Q: What does r²SCAN+SOC give for TiNb₅C₃ (P31m, no. 157)?
A: The formation energy is -0.6 eV/atom.

Task: estimate the DFT-r2SCAN result for Mo₂WSi₆ (C222, no. 21).
Answer: formation energy -0.4 eV/atom

Q: What does optB86b-vdW give for Ti₃Pd₃GeSi₂ (P6̄2m, no. 189)?
A: The formation energy is -0.8 eV/atom.

Task: estimate the DFT-PBEsol result for Cs₂ThCl₄IBr (Cm, no. 8).
Answer: formation energy -2.1 eV/atom

Task: estimate the DFT-HSE06 result for ordered In₀.₅Ga₀.₅As₀.₂₅Sb₀.₇₅ (Pmm2, no. 25).
Answer: formation energy -0.2 eV/atom

Q: What does MS0 give for NbRu₃ (I4/mmm, no. 139) (remark: doubtful: it includes the strain energy of another functional's geometry)?
A: The formation energy is -0.1 eV/atom.

Task: estimate the DFT-HSE06 result for Mg₃AgCu₂ (P3̄m1, no. 164) (remark: doubtful: it includes the strain energy of another functional's geometry).
Answer: formation energy -0.1 eV/atom

Task: estimate the r²SCAN+D4 result for BeCd₅Se₂Te₄ (P3m1, no. 156).
Answer: formation energy -0.5 eV/atom